Computed values

* (110)-oriented VSnO4 surface [No. 109], 9.2 Å film: HSE06 (remark: doubtful) calculated VBM–CBM gap 0.83 eV
* Fe2Pd5Au [No. 55]: PBEsol+DMFT max. long-lived d moment (PM state) 3.019 Bohr magnetons, largest equal-time local magnetic moment of any d shell 3.119 Bohr magnetons
* PdAg [No. 187]: PBEsol atomic volume 15.5 Å^3/atom
* (10-10)-oriented PtNi2Al3 surface [No. 164], 3.6 Å film: TM (remark: doubtful: it includes the strain energy of another functional's geometry) surface energy per unit area 2.34 J m-2